| compound | symmetry | case | theory | remark | result |
|---|---|---|---|---|---|
| MgCdZn2S4 | P3m1 | neutral Cd vacancy, under +1.5% of biaxial strain in the (0001) plane, 32-atom cell | DFT-LDA | doubtful | total magnetization of the cell 0.000 Bohr magnetons |
| GeYSbTe4 | - | neutral Sb vacancy in a sheet, 28-atom cell | r2SCAN meta-GGA | doubtful: the moment doesn't fit the electron count, so bands are partly filled on this k-mesh | total magnetization of the cell 1.222 Bohr magnetons; maximum spin magnetic moment on a single atom 0.171 Bohr magnetons |
| Ba3Mn2O8 | R-3m | neutral O vacancy (5-fold site), 26-atom cell | r2SCAN meta-GGA | - | total magnetization of the cell 10 Bohr magnetons |
| ScBiSb₂Te₆ | - | neutral antisite Bi on the Te sublattice (Bi_Te) (site 5 of 6) in a sheet, supercell size: 20 atoms | DFT (PBEsol) | doubtful | total magnetization of the cell 0.480 Bohr magnetons; maximum spin magnetic moment on a single atom 0.042 Bohr magnetons |
| chalcopyrite MgSiP₂ | - | In on the Si site (In_Si), doped with 25% indium | DFT (PBEsol) | doubtful | total magnetization of the cell 0.273 Bohr magnetons; maximum spin magnetic moment on a single atom 0.026 Bohr magnetons |
| O3-NaCoO₂ | R-3m, rhombohedral | neutral Co vacancy defect (Vac_Co), supercell size: 28 atoms | r2SCAN meta-GGA | - | total magnetization of the cell 3 Bohr magnetons; maximum spin magnetic moment on a single atom 0.352 Bohr magnetons |
| Pb₃ZrTi₂O₉ | Pm, monoclinic | Sb on the Pb site (Sb_Pb) (4-fold site), on 1 of 6 sublattice sites | DFT (PBEsol) | doubtful | total magnetization of the cell 0.999 Bohr magnetons |
| SbTiNbO₆ | P-1, triclinic | N on the O site (N_O) (site 4 of 6), doped with 4.17% nitrogen | r2SCAN meta-GGA | - | total magnetization of the cell 1 Bohr magnetons; maximum spin magnetic moment on a single atom 0.571 Bohr magnetons |
| SnMoS₄ | P-6m2, hexagonal | neutral Mo vacancy defect (Vac_Mo), supercell size: 24 atoms | DFT-LDA | doubtful | total magnetization of the cell 0.000 Bohr magnetons |
| Mn3O4 | I41/amd | Cd substituting for Mn (site 1 of 2), 1 in 12 | HSE06 hybrid DFT | - | total magnetization of the cell 17 Bohr magnetons; maximum spin magnetic moment on a single atom 4.432 Bohr magnetons |
| Sn₃N₄ | P31c, trigonal | C on the N site (C_N) (site 4 of 4), on 1 of 16 sublattice sites | DFT (PBE) | - | total magnetization of the cell 1 Bohr magnetons; maximum spin magnetic moment on a single atom 0.886 Bohr magnetons |
| GaAlO₃ | R-3, rhombohedral | Zn on the Al site (Zn_Al), doped with 7.14% zinc | r2SCAN+D3(BJ) | - | total magnetization of the cell 1 Bohr magnetons; maximum spin magnetic moment on a single atom 0.146 Bohr magnetons |
| SnGeO₄ | I-4m2, tetragonal | In on the Sn site (In_Sn), on 1 of 5 sublattice sites | DFT (PBEsol) | - | total magnetization of the cell 0.999 Bohr magnetons; maximum spin magnetic moment on a single atom 0.131 Bohr magnetons |
| LiCrAsBr | P3m1, trigonal | neutral As vacancy defect (Vac_As), supercell size: 36 atoms | DFT (PBE) | - | total magnetization of the cell 30 Bohr magnetons; maximum spin magnetic moment on a single atom 3.338 Bohr magnetons |
| W₃MoSe₈ | Pmm2, orthorhombic | neutral W vacancy defect (Vac_W) (site 3 of 3), supercell size: 24 atoms | PBE+D3(BJ) | doubtful: the moment doesn't fit the electron count, so bands are partly filled on this k-mesh | total magnetization of the cell 0.750 Bohr magnetons; maximum spin magnetic moment on a single atom 0.106 Bohr magnetons |
| AlGaS2Te | Imm2 | Bi substituting for Te (next to 2 Ga), 1 in 6 | r2SCAN meta-GGA | - | total magnetization of the cell 1 Bohr magnetons; maximum spin magnetic moment on a single atom 0.408 Bohr magnetons |